transition-state theory with Eckart tunneling on ωB97M-V//ωB97X-D3(BJ) run on gas-phase insertion reaction of SiH2 with Si(CH3)4 giving CH3SiH2Si(CH3)2CH3 (remark: this method missed its lab check on rates; may be far slower at low pressure) finished: common logarithm of the high-pressure limiting rate coefficient in cm³ molecule⁻¹ s⁻¹ at 100 °C = -20.5, common logarithm of the high-pressure limiting rate coefficient in cm³ molecule⁻¹ s⁻¹ at 200 °C = -19.1, common logarithm of the high-pressure limiting rate coefficient in cm³ molecule⁻¹ s⁻¹ at 300 °C = -18.1, common logarithm of the high-pressure limiting rate coefficient in cm³ molecule⁻¹ s⁻¹ at 400 °C = -17.4
transition-state theory with Eckart tunneling on PW6B95-D3(BJ)//ωB97X-D3(BJ) run on gas-phase reaction MoOF4 + Si(OOH)(OSiH3)3 → Mo(OOSi(OSiH3)3)(OH)F4, second reactant: a molecular model of a hydroperoxide; surface modeled: silica (remark: not checked against measurements; another of the model's groups binds in the highest saddle, which may lie too low) finished: common logarithm of the high-pressure limiting rate coefficient in cm³ molecule⁻¹ s⁻¹ at 100 °C = -26.8, common logarithm of the high-pressure limiting rate coefficient in cm³ molecule⁻¹ s⁻¹ at 200 °C = -24.8, common logarithm of the high-pressure limiting rate coefficient in cm³ molecule⁻¹ s⁻¹ at 300 °C = -23.4, common logarithm of the high-pressure limiting rate coefficient in cm³ molecule⁻¹ s⁻¹ at 400 °C = -22.4
transition-state theory with Eckart tunneling on r2SCAN-D4//ωB97X-D3(BJ) run on gas-phase insertion reaction of SiH2 with Ti(CH3)Cl3 giving Ti(SiH2CH3)Cl3 (remark: the same calculation in ωB97M-V missed its lab check on rates; overstated, as the saddle lies below the reactants; may be far slower at low pressure) finished: common logarithm of the high-pressure limiting rate coefficient in cm³ molecule⁻¹ s⁻¹ at 100 °C = -12.4, common logarithm of the high-pressure limiting rate coefficient in cm³ molecule⁻¹ s⁻¹ at 200 °C = -12.6, common logarithm of the high-pressure limiting rate coefficient in cm³ molecule⁻¹ s⁻¹ at 300 °C = -12.6, common logarithm of the high-pressure limiting rate coefficient in cm³ molecule⁻¹ s⁻¹ at 400 °C = -12.7
transition-state theory with Eckart tunneling on PBE0-D3(BJ)//ωB97X-D3(BJ) run on the gas-phase silylation AlH(CH3)2 + Si2Cl6 → AlH(SiCl3)(CH3) + SiCl3CH3 (remark: not checked against measurements) finished: common logarithm of the high-pressure limiting rate coefficient in cm³ molecule⁻¹ s⁻¹ at 100 °C = -27.8, common logarithm of the high-pressure limiting rate coefficient in cm³ molecule⁻¹ s⁻¹ at 200 °C = -25.2, common logarithm of the high-pressure limiting rate coefficient in cm³ molecule⁻¹ s⁻¹ at 300 °C = -23.5, common logarithm of the high-pressure limiting rate coefficient in cm³ molecule⁻¹ s⁻¹ at 400 °C = -22.3
transition-state theory with Eckart tunneling on PW6B95-D3(BJ)//ωB97X-D3(BJ) run on gas-phase ligand exchange IrCp(CO)2 + Al(CH3)3 → Ir(CH3)(CO)2 + Al(CH3)2Cp (remark: not checked against measurements; one step's saddle wasn't found in DFT) finished: common logarithm of the high-pressure limiting rate coefficient in cm³ molecule⁻¹ s⁻¹ at 100 °C = -30.6, common logarithm of the high-pressure limiting rate coefficient in cm³ molecule⁻¹ s⁻¹ at 200 °C = -26.4, common logarithm of the high-pressure limiting rate coefficient in cm³ molecule⁻¹ s⁻¹ at 300 °C = -24.3, common logarithm of the high-pressure limiting rate coefficient in cm³ molecule⁻¹ s⁻¹ at 400 °C = -22.8
transition-state theory with Eckart tunneling on CCSD(T)//ωB97X-D3(BJ) run on gas-phase silylation reaction TiI4 + SiH4 → Ti(SiH3)I3 + HI (remark: not checked against measurements; its basis overbinds saddles with such heavy atoms, so the barrier is probably too low) finished: common logarithm of the high-pressure limiting rate coefficient in cm³ molecule⁻¹ s⁻¹ at 100 °C = -39.8, common logarithm of the high-pressure limiting rate coefficient in cm³ molecule⁻¹ s⁻¹ at 200 °C = -33.8, common logarithm of the high-pressure limiting rate coefficient in cm³ molecule⁻¹ s⁻¹ at 300 °C = -29.9, common logarithm of the high-pressure limiting rate coefficient in cm³ molecule⁻¹ s⁻¹ at 400 °C = -27.1
transition-state theory with Eckart tunneling on ωB97M-V//ωB97X-D3(BJ) run on gas-phase reaction SiCl3(CH2CH2CH3) + Si(OSiH3)3 → SiCl2(CH2CH2CH3) + SiCl(OSiH3)3, second reactant: a molecular model of an E′ centre, which is a threefold Si with an unpaired electron; surface modeled: silica (remark: not checked against measurements) finished: common logarithm of the high-pressure limiting rate coefficient in cm³ molecule⁻¹ s⁻¹ at 100 °C = -24.6, common logarithm of the high-pressure limiting rate coefficient in cm³ molecule⁻¹ s⁻¹ at 200 °C = -23.0, common logarithm of the high-pressure limiting rate coefficient in cm³ molecule⁻¹ s⁻¹ at 300 °C = -21.9, common logarithm of the high-pressure limiting rate coefficient in cm³ molecule⁻¹ s⁻¹ at 400 °C = -21.1
transition-state theory with Eckart tunneling on PBE0-D3(BJ)//ωB97X-D3(BJ) run on gas-phase oxidative addition MoCp2 + SiH2Cl2 → Mo(SiH2Cl)Cp2Cl (remark: the same calculation in ωB97M-V missed its lab check on rates; needs a change of spin, so may be far slower; overstated, as the saddle lies below the reactants; may be far slower at low pressure) finished: log10 of the high-pressure-limit rate constant (cm³ molecule⁻¹ s⁻¹) for the triplet pathway at 100 °C = -14.0, log10 of the high-pressure-limit rate constant (cm³ molecule⁻¹ s⁻¹) for the triplet pathway at 200 °C = -14.2, log10 of the high-pressure-limit rate constant (cm³ molecule⁻¹ s⁻¹) for the triplet pathway at 300 °C = -14.3, log10 of the high-pressure-limit rate constant (cm³ molecule⁻¹ s⁻¹) for the triplet pathway at 400 °C = -14.4